rev-vdW-DF2 predicts that a freestanding sheet of PbBr2 (lead dibromide) (R-3m) (3-layer stack) has an E_vac − E_CBM of 4.49 eV.

r²SCAN+D3(BJ) predicts that the (001) facet of GeO2 (germanium oxide) (C2/m) (t_film = 12.8 Å) has an E_vac − E_CBM of 5.64 eV.